At the DFT (PBEsol) level, hafnium titanate (space group P2$_{1}$2$_{1}$2) (remark: doubtful) shows a conduction-band effective mass of 3.73 mₑ.

As measured, WO3 (P21/c) has an electron mass of 0.9 m_e (298 K, approximate value). At the DFT (PBEsol) level, tungstic oxide (space group R-3c) (remark: doubtful) shows a conduction-band effective mass of 0.25 mₑ.

According to PBE+D3, monoclinic ordered Mg0.5Cd0.5Cl2 (space group C2/m) has a conduction-band effective mass of 0.42 mₑ.

At the mBJ level, Sc2TaNbO8 (space group Cmmm) (1 + 1 superlattice) shows a conduction-band effective mass of 1.17 mₑ.

At the vdW-DF-cx level, Cs$_{2}$MgCdBr$_{6}$ (space group P-6m2) (m/n superlattice, m = 2, n = 2) shows a conduction-band effective mass of 0.41 mₑ.

At the DFT (PBE) level, ScBN$_{2}$ (space group P3m1) (remark: doubtful) shows a conduction-band effective mass of 0.97 mₑ.

Measurements on CdTe (F-43m) find an electron mass of 0.098 m_e. At the DFT (PBEsol) level, wurtzite cadmium(II) telluride (space group P6$_{3}$mc) shows a conduction-band effective mass of 0.05 mₑ.

At the PBE+D3 level, In$_{2}$GaAlP$_{4}$ (space group Pmm2) shows a conduction-band effective mass of 0.14 mₑ.

According to r2SCAN meta-GGA, thorium nitride bromide (space group P4/nmm) has a conduction-band effective mass of 0.80 mₑ.

At the rev-vdW-DF2 level, Ge$_{4}$SSe$_{3}$ (space group Pm) shows a conduction-band effective mass of 0.24 mₑ.

At the DFT (PBE) level, AlGaP2 (space group P-4m2) (1 + 1 superlattice) (remark: doubtful) shows a conduction-band effective mass of 0.49 mₑ.

According to r2SCAN+D3(BJ), In2AlGaO6 (space group R3) (1 + 1 superlattice) has a conduction-band effective mass of 0.24 mₑ.